First-principles data

Formula  Case  Theory  Remark  lg r at 25 °C (reaction frequency r per bond in s⁻¹, gas uptake equilibrated at 1 bar)
a-Si:H supercell of composition H12Si108 (hydrogen atomic fraction 10%)  reaction Si-Si + CH3OH → Si-OCH3 + H-Si of one molecule with one Si-Si bond, at a representative 2.29 Å bond whose attacked Si binds 2 H and 2 Si and whose leaving Si binds 4 Si at 101°, 103° and 132° to the bond  transition-state theory on r²SCAN+rVV10  not checked against measurements; a learned potential made the glass; other bonds change too; some cells of the glass have a lower form; may be several orders of magnitude too high; the highest of 2 saddles; the attacked bond doesn't fully break; a higher saddle may lie on the way; no tunnelling or back reaction  -39.2
InGaZnO4 (amorphous)  reaction Ga-O + NH3 → Ga-NH2 + H-O of one molecule with one Ga-O bond, one site chosen for a low-lying TS, bond length 2 Å, attacked Ga neighbors: 5 O, leaving O neighbors: 2 Ga + 2 In, angles to the bond: 93°, 100°, 121°  transition-state theory on r²SCAN+rVV10  not checked against measurements; a learned potential made the glass; other bonds change too; may be several orders of magnitude too high; the search is unsure in glasses with a metal; rough, as the saddle's unstable mode wasn't resolved; the attacked bond doesn't fully break; no tunnelling or back reaction  -5.3